Task: estimate the DFT (PBEsol) result for NbSi6C7 (R3m).
Answer: DOS within ~0.4 eV of EF 0.149 states/eV per atom

Task: estimate the WC result for InH3 (Pm-3m).
Answer: DOS within ~0.4 eV of EF 0.123 states/eV per atom

Q: What does DFT (PBE) give for Al4Cu3Ag3La2 (Amm2) ([010] axis strained by +1.6%, remaining dimensions unchanged)?
A: The DOS within ~0.4 eV of EF is 0.462 states/eV per atom, the E(ε) − E(0) is 1.927 meV atom⁻¹ and the uniaxial stress (tension positive) is 2.043 GPa.

Q: What does r2SCAN+rVV10 give for Na2OsSe4 (P-62m)?
A: The DOS within ~0.4 eV of EF is 0.698 states/eV per atom.

Q: What does GFN1-xTB (tight binding) give for Ti2CaO4 (Cmcm) (+0.8% [010] uniaxial strain)?
A: The DOS within ~0.4 eV of EF is 0.738 states/eV per atom, the E(ε) − E(0) is 0.664 meV atom⁻¹ and the uniaxial stress (tension positive) is 2.701 GPa.

Task: estimate the r2SCAN meta-GGA result for AlIn2PSb2 (C2/m).
Answer: DOS within ~0.4 eV of EF 0.276 states/eV per atom

Task: estimate the WC result for β-PdBi.
Answer: DOS within ~0.4 eV of EF 0.472 states/eV per atom

Task: estimate the revPBE result for InVLu (Fmm2).
Answer: DOS within ~0.4 eV of EF 0.622 states/eV per atom and largest single-site spin moment (m_max) 2.353 μ_B

Q: What does TPSS give for Nb5ZrN6 (Cmmm)?
A: The DOS within ~0.4 eV of EF is 0.442 states/eV per atom.

Task: estimate the r2SCAN+D3(BJ) result for MoTe2 (P21/m) (+0.5% [010] uniaxial strain).
Answer: DOS within ~0.4 eV of EF 0.308 states/eV per atom, E(ε) − E(0) 0.187 meV atom⁻¹ and uniaxial stress (tension positive) 0.425 GPa

Q: What does DFT-LDA give for MoWNb2S8 (Cm) (-1.5% [001] uniaxial strain) (remark: doubtful)?
A: The DOS within ~0.4 eV of EF is 0.445 states/eV per atom.

Task: estimate the DFT (PBE) result for VHfN2 (Pmmm) (-0.75% biaxial strain parallel to (001)).
Answer: DOS within ~0.4 eV of EF 0.350 states/eV per atom, largest single-site spin moment (m_max) 1.747 μ_B, E(ε) − E(0) 2.373 meV atom⁻¹ and average in-plane stress (tensile positive) -4.763 GPa